First-principles data

Q: What does r2SCAN on HSE06 geometries give for a complex of Zn on the Ga site and N replacing O (Zn_Ga–N_O) in InGaZnO4 (P2/m, monoclinic) (Ga and Zn ordered in rows, charge +3, spin 1/2, on the O site with 1 Ga and 3 In at a mean 2.15 Å, about C1 symmetry, nucleus: In with 6 O at 2.12 to 2.32 Å, 3.07 Å from the atom with the most spin)?
A: The C_Q(¹¹⁵In) is 176 MHz and the Voronoi spin population of the atom is 0.004 electrons.

Task: estimate the r2SCAN on HSE06 geometries result for a complex of Si replacing In and N replacing O (Si_In–N_O) in bixbyite In2O3 (charge +1, spin 1/2, on the In site with 6 O at a mean 2.19 Å, about C1 symmetry, nucleus: In with 1 N at 2.08 Å and 5 O at 2.16 to 2.48 Å, 2.08 Å from the atom with the most spin) (remark: this charge is never the stable one).
Answer: C_Q(¹¹⁵In) -273 MHz and Voronoi spin population of the atom -0.010 electrons